First-principles data

[r2SCAN] BaNb₄O₁₁ (P6₃22, hexagonal): density = 5.25 g/cm³, energy above competing phases = 22 meV/atom, cohesive energy = 6.69 eV/atom